DFT results

formula & symmetry & functional & specific surface energy [J/m²] \\
\hline
Ag₃BiCl₇ (0 1 0) & #8 & r2SCAN+rVV10 & 0.35 \\